Compound, Case, Theory, Remark, Result
amorphous indium gallium oxide with an atomic In:Ga ratio of 2:1, "In atom (with a share of the trapped electrons; neighbours O at 2.07, 2.17, 2.21 and 2.59 Å; nearest metal In at 2.76 Å; 4.67 Å from the defect) at interstitial H (charge -1; as a hydroxyl; nearest metals Ga at 2.5 Å, In at 2.5 Å, In at 2.9 Å, In at 2.9 Å and Ga at 2.9 Å)", r2SCAN, "such values missed their lab check, which had only other elements; a learned potential made the glass; metals trap two of the electrons, and in HSE06 such forms are almost never as stable as charge +1; includes a lasting rearrangement of the glass", ¹¹⁵In quadrupole coupling C_Q (eQV_zz/h) -366 MHz; quadrupole asymmetry parameter η 0.61
amorphous indium gallium oxide with an atomic In:Ga ratio of 3:1, "In atom (bonded to 6 O at 2.10 to 2.36 Å) (the 2nd highest in coupling of 3 such), melt-quench model no. 8, without defects", HSE06 on r2SCAN geometries, "such values missed their lab check, which had only other elements; a learned potential made the glass", ¹¹⁵In quadrupole coupling C_Q (eQV_zz/h) -189 MHz
amorphous In-Zn oxide (In:Zn = 5:1), "In atom (neighbours O at 2.06, 2.10, 2.11, 2.15 and 2.22 Å; nearest metal In at 3.14 Å; 2.58 Å from the defect) at interstitial H (charge +1; as a hydroxyl; nearest metals In at 2.6 Å, In at 2.6 Å, In at 2.6 Å, In at 2.8 Å and In at 3.4 Å)", r2SCAN, "such values missed their lab check, which had only other elements; a learned potential made the glass", ¹¹⁵In quadrupole coupling C_Q (eQV_zz/h) 285 MHz; quadrupole asymmetry parameter η 0.27
amorphous InGaZnO_x (In/Ga/Zn molar ratio 3/1/1), "In atom (bonded to 5 O; 3.49 Å from the defect) at an O vacancy with one H 4.0 Å away (charge -1; as H on metal; the missing O was bonded to 2 In and 2 Zn; the metals nearest to the vacant site are Ga at 1.6 Å, In at 1.6 Å, Zn at 2.1 Å, Ga at 3.2 Å and Zn at 3.4 Å)", HSE06 on r2SCAN geometries, "such values missed their lab check, which had only other elements; a learned potential made the glass; it may ionize in a larger cell; metals trap two of the electrons, and in HSE06 such forms are almost never as stable as charge +1", ¹¹⁵In quadrupole coupling C_Q (eQV_zz/h) 195 MHz
amorphous indium gallium oxide with an atomic In:Ga ratio of 1:5, "In atom (bonded to 6 O; 3.60 Å from the defect) at an O vacancy (charge +2; the missing O was bonded to 1 In and 2 Ga; nearest metals Ga at 2.1 Å, In at 2.3 Å, Ga at 3.1 Å, Ga at 3.5 Å and In at 3.6 Å)", LAK on r2SCAN geometries, "such values missed their lab check, which had only other elements; a learned potential made the glass", ¹¹⁵In quadrupole coupling C_Q (eQV_zz/h) 242 MHz
amorphous InGaZnO4, "In atom (bonded to 5 O; 2.73 Å from the defect) at an O vacancy with one H 2.7 Å away (charge -1; as H on metal; the missing O was bonded to 1 In and 3 Zn; the metals nearest to the vacant site are In at 1.4 Å, Zn at 2.2 Å, Zn at 2.4 Å, Zn at 3.0 Å and In at 3.2 Å)", LAK on r2SCAN geometries, "such values missed their lab check, which had only other elements; a learned potential made the glass; metals trap two of the electrons, and in HSE06 such forms are almost never as stable as charge +1; includes a lasting rearrangement of the glass", ¹¹⁵In quadrupole coupling C_Q (eQV_zz/h) 269 MHz
amorphous In2O3, "In atom (bonded to 6 O at 2.09 to 2.54 Å) (the higher in coupling of 2 such), defect-free, quenched sample 5", HSE06 on r2SCAN geometries, "such values missed their lab check, which had only other elements; a learned potential made the glass", ¹¹⁵In quadrupole coupling C_Q (eQV_zz/h) 299 MHz
amorphous InGaZnO_x (In/Ga/Zn molar ratio 4/1/1), "In atom (bonded to 5 O at 2.03 to 2.54 Å), melt-quench model no. 5, without defects", r2SCAN, "such values missed their lab check, which had only other elements; a learned potential made the glass", ¹¹⁵In quadrupole coupling C_Q (eQV_zz/h) -313 MHz; quadrupole asymmetry parameter η 0.60
amorphous indium zinc oxide with an atomic In:Zn ratio of 1:3, "In atom (bonded to 5 O; to 6 O without the defect; 2.38 Å from the defect) at an O vacancy holding one H (charge +1; as H on metal; the missing O was bonded to 1 In and 3 Zn; nearest metals Zn at 2.0 Å, Zn at 2.1 Å, In at 2.4 Å, Zn at 2.8 Å and Zn at 3.4 Å)", r2SCAN, "such values missed their lab check, which had only other elements; a learned potential made the glass", ¹¹⁵In quadrupole coupling C_Q (eQV_zz/h) -324 MHz; quadrupole asymmetry parameter η 0.69
amorphous In-Ga-Zn oxide (In:Ga:Zn = 10:1:1), "In atom (bonded to 4 O; to 5 O without the defect; 2.49 Å from the defect) at an O vacancy holding one H (charge +1; as H on metal; the missing O was bonded to 3 In and 1 Ga; nearest metals Ga at 1.8 Å, In at 2.2 Å, In at 2.5 Å, In at 2.8 Å and In at 3.6 Å)", HSE06 on r2SCAN geometries, "such values missed their lab check, which had only other elements; a learned potential made the glass; the structure isn't a minimum in HSE06", ¹¹⁵In quadrupole coupling C_Q (eQV_zz/h) 258 MHz
amorphous InGaZnO_x (In/Ga/Zn molar ratio 5/1/6), "In atom (bonded to 5 O; 3.45 Å from the defect) at an O vacancy (charge 0; the missing O was bonded to 3 In; nearest metals In at 1.5 Å, In at 2.2 Å, In at 2.6 Å, In at 3.5 Å and Zn at 3.5 Å)", HSE06 on r2SCAN geometries, "such values missed their lab check, which had only other elements; a learned potential made the glass; includes a lasting rearrangement of the glass", ¹¹⁵In quadrupole coupling C_Q (eQV_zz/h) -123 MHz
amorphous indium zinc oxide with an atomic In:Zn ratio of 2:1, "In atom (bonded to 5 O at 2.03 to 2.22 Å), melt-quench model no. 3, without defects", HSE06 on r2SCAN geometries, "such values missed their lab check, which had only other elements; a learned potential made the glass", ¹¹⁵In quadrupole coupling C_Q (eQV_zz/h) 361 MHz
amorphous InGaZnO_x (In/Ga/Zn molar ratio 2/3/1), "In atom (bonded to 5 O; to 6 O without the defect; 2.36 Å from the defect) at an O vacancy holding one H (charge -1; as H on metal; the missing O was bonded to 2 In and 1 Ga; nearest metals In at 1.6 Å, Ga at 2.4 Å, In at 2.4 Å, Ga at 2.8 Å and Zn at 3.1 Å)", LAK on r2SCAN geometries, "such values missed their lab check, which had only other elements; a learned potential made the glass; metals trap two of the electrons, and in HSE06 such forms are almost never as stable as charge +1", ¹¹⁵In quadrupole coupling C_Q (eQV_zz/h) 207 MHz
amorphous InGaZnO_x (In/Ga/Zn molar ratio 2/1/2), "In atom (bonded to 5 O; 3.96 Å from the defect) at an O vacancy (charge 0; the missing O was bonded to 1 Ga and 3 Zn; nearest metals Zn at 1.2 Å, Ga at 1.9 Å, Zn at 2.3 Å, Zn at 2.6 Å and Zn at 3.6 Å)", LAK on r2SCAN geometries, "such values missed their lab check, which had only other elements; a learned potential made the glass", ¹¹⁵In quadrupole coupling C_Q (eQV_zz/h) -291 MHz
amorphous InGaZnO_x (In/Ga/Zn molar ratio 2/1/1), "In atom (bonded to 5 O; to 6 O without the defect; 3.70 Å from the defect) at an O vacancy holding two H (charge +2; as one H on metal and a hydroxyl; the missing O was bonded to 1 In, 2 Ga and 1 Zn; nearest metals Ga at 1.7 Å, Zn at 2.0 Å, In at 2.2 Å, Ga at 2.9 Å and In at 3.8 Å)", HSE06 on r2SCAN geometries, "such values missed their lab check, which had only other elements; a learned potential made the glass", ¹¹⁵In quadrupole coupling C_Q (eQV_zz/h) 256 MHz
amorphous indium gallium oxide with an atomic In:Ga ratio of 1:2, "In atom (bonded to 5 O; 3.64 Å from the defect) at an O vacancy holding two H (charge +2; as one H on metal and a hydroxyl; the missing O was bonded to 3 Ga; nearest metals Ga at 1.8 Å, Ga at 2.3 Å, Ga at 2.7 Å, Ga at 3.0 Å and Ga at 3.0 Å)", r2SCAN, "such values missed their lab check, which had only other elements; a learned potential made the glass; the sign means little, as η is near 1", ¹¹⁵In quadrupole coupling C_Q (eQV_zz/h) 279 MHz; quadrupole asymmetry parameter η 0.98
amorphous indium zinc oxide with an atomic In:Zn ratio of 1:1, "In atom (bonded to 6 O; 3.33 Å from the defect) at an O vacancy holding one H (charge +1; as H on metal; the missing O was bonded to 2 In and 2 Zn; nearest metals Zn at 1.9 Å, In at 2.1 Å, In at 2.2 Å, Zn at 2.3 Å and Zn at 3.0 Å)", HSE06 on r2SCAN geometries, "such values missed their lab check, which had only other elements; a learned potential made the glass", ¹¹⁵In quadrupole coupling C_Q (eQV_zz/h) 252 MHz
amorphous In-Ga-Zn oxide (In:Ga:Zn = 1:3:2), "In atom (bonded to 5 O; 2.82 Å from the defect) at interstitial H (charge -1; as a hydroxyl; nearest metals Ga at 2.4 Å, Ga at 2.7 Å, Ga at 2.7 Å, Zn at 2.7 Å and Zn at 2.7 Å)", LAK on r2SCAN geometries, "such values missed their lab check, which had only other elements; a learned potential made the glass; metals trap two of the electrons, and in HSE06 such forms are almost never as stable as charge +1; includes a lasting rearrangement of the glass", ¹¹⁵In quadrupole coupling C_Q (eQV_zz/h) -108 MHz
amorphous In-Ga-Zn oxide (In:Ga:Zn = 5:1:3), "In atom (bonded to 5 O; 3.80 Å from the defect) at two interstitial H from a split H2 (charge 0; as one H on metal and a hydroxyl; the metals nearest to either H are Zn at 1.7 Å, Zn at 2.0 Å, In at 2.5 Å, In at 2.6 Å and In at 2.6 Å)", HSE06 on r2SCAN geometries, "such values missed their lab check, which had only other elements; a learned potential made the glass; the sign means little, as η is near 1", ¹¹⁵In quadrupole coupling C_Q (eQV_zz/h) -165 MHz
amorphous InGaZnO_x (In/Ga/Zn molar ratio 3/2/1), "In atom (bonded to 6 O; 3.88 Å from the defect) at an O vacancy (charge +2; the missing O was bonded to 1 In and 2 Ga; nearest metals In at 2.3 Å, Ga at 2.3 Å, Ga at 2.4 Å, In at 2.9 Å and In at 3.4 Å)", LAK on r2SCAN geometries, "such values missed their lab check, which had only other elements; a learned potential made the glass; includes a lasting rearrangement of the glass", ¹¹⁵In quadrupole coupling C_Q (eQV_zz/h) 177 MHz
amorphous indium zinc oxide with an atomic In:Zn ratio of 1:2, "In atom (bonded to 6 O; 2.57 Å from the defect) at interstitial H (charge +1; as a hydroxyl; nearest metals Zn at 2.3 Å, Zn at 2.4 Å, Zn at 2.5 Å, In at 2.6 Å and Zn at 2.7 Å)", LAK on r2SCAN geometries, "such values missed their lab check, which had only other elements; a learned potential made the glass; includes a lasting rearrangement of the glass", ¹¹⁵In quadrupole coupling C_Q (eQV_zz/h) -98 MHz